Ga5InN6 (P-3m1) by hybrid DFT (HSE06) → calculated minimum vertical band gap 2.150 eV
cobalt monoaluminide (P3m1) by DFT-LDA → average DOS within approximately ±0.2 eV of the Fermi level 0.887 states/eV per atom, ⟨vF⟩ 2.435 10⁵ m/s, spin polarization around the Fermi energy -38.06 %, highest spin moment of any atom 1.137 μ_B
KCoO2 (I-4), -1.5% biaxial strain in the (001) plane by DFT (PBE) → lattice parameter a 5.678 angstrom, cell length c 7.504 angstrom, calculated density 3.570 g/cm³, average nearest-neighbour interatomic distance 2.062 angstrom, shortest center-to-vertex distance in the K coordination polyhedron 2.739 angstrom, distance from K to its farthest first-shell neighbor 2.739 angstrom [observed: unstrained KCoO2 (tetragonal, P4/nmm): density 3.65 g/cm³ (powder, directly measured, not X-ray density)]
MgZnPI (P3m1), at 2 GPa by DFT (PBEsol) → lowest zone-center optical phonon frequency (negative if imaginary) 57.11 cm^-1
Mn2AlC2 (Cmmm) by DFT (PBE) → calculated density 5.884 g/cm³, average nearest-neighbour interatomic distance 1.983 angstrom, lattice parameter a 2.603 angstrom, b-axis lattice constant 12.84 angstrom, cell length c 2.717 angstrom, average C-site bond length (2 nearest neighbors) 1.604 angstrom
beryllium dibromide (Ibam), -3.6% strain along [001], no Poisson relaxation by HSE06@PBE → calculated minimum vertical band gap 6.565 eV
Pb2HfTiO6 (R3m) by DFT (PBE) (remark: doubtful: it includes the strain energy of another functional's geometry) → enthalpy of formation -2.41 eV/atom
zinc tin trioxide (R3c), (0001) biaxial strain, ε = +3% by DFT (PBE) (remark: doubtful) → orientationally averaged electronic relative permittivity εr,∞ 5.497, direction-averaged n(0) 2.345